Computed values

[r²SCAN] ZrOsAl [Amm2], (100) surface: E_surf = 1.8 J/m2
[a fit to the RPA's screening (on r²SCAN's bands)] Zn2Sn2SbP3 [C2]: range-separation parameter of the model dielectric function = 1.20 Å⁻¹
[r²SCAN] Be15Ge16AsP32 [P-4, no. 81]: net magnetization = 0.0 μB per atom
[r²SCAN] Ag2MgSiTe4(001) surface [I-42m, no. 121]: E_surf = 0.2 J/m2